surface reaction BBB_ads → B2_ads + B_ads on Al3Sc(111), Al/Sc termination | harmonic transition-state theory on RPBE//rev-vdW-DF2 (remark: the surface itself rearranges) | log10 of the forward rate coefficient in s⁻¹ at 200 °C 3.7 | log10 of the forward rate coefficient in s⁻¹ at 300 °C 5.4 | log10 of the forward rate coefficient in s⁻¹ at 400 °C 6.5
elementary step CH2CC* + * → CHCC* + H* on Ru(10-11) | harmonic transition-state theory on optB88-vdW//rev-vdW-DF2 (remark: the same calculation in rev-vdW-DF2 missed its lab check on barriers) | log10 of the forward rate coefficient in s⁻¹ at 200 °C 8.3 | log10 of the forward rate coefficient in s⁻¹ at 300 °C 9.2 | log10 of the forward rate coefficient in s⁻¹ at 400 °C 9.8 | log10 of the reverse rate coefficient in s⁻¹ per surface site at 300 °C, for unit coverages of the reacting species 6.6
Mo(HCl)NCl3* → MoNCl3* + HCl* on the Mo/N-terminated β-Mo2N(001) surface | harmonic transition-state theory on rev-vdW-DF2 (remark: this method missed its lab check on barriers; only an estimate, as no saddle converged) | log10 of the forward rate coefficient in s⁻¹ at 200 °C 10.5 | log10 of the forward rate coefficient in s⁻¹ at 300 °C 10.9 | log10 of the forward rate coefficient in s⁻¹ at 400 °C 11.2 | log10 of the reverse rate coefficient in s⁻¹ per surface site at 300 °C, for unit coverages of the reacting species 7.2
reaction Al(CH3)2Cl* + RuCl2(CO)3* → Al(CH3)2Cl2* + RuCl(CO)3* on the Al-terminated RuAl(100) surface | harmonic transition-state theory on optB88-vdW//rev-vdW-DF2 (remark: the same calculation in rev-vdW-DF2 missed its lab check on barriers; close to its periodic image, so may depend on the cell's size; no saddle, as the path falls straight to the products) | log10 of the forward rate constant in site⁻¹ s⁻¹ at 200 °C and unit coverages 10.8 | log10 of the forward rate constant in site⁻¹ s⁻¹ at 300 °C and unit coverages 11.1 | log10 of the forward rate constant in site⁻¹ s⁻¹ at 400 °C and unit coverages 11.3 | log10 of the reverse rate coefficient in s⁻¹ per surface site at 300 °C, for unit coverages of the reacting species 8.5